Simulation summary

According to r2SCAN+D3(BJ), monoclinic YScAlN3 (Cm) (remark: doubtful: it includes the strain energy of another functional's geometry) has an enthalpy of mixing ΔH_mix from the C2/m end members Sc2AlN3 and Y2AlN3 of 50.25 meV per atom.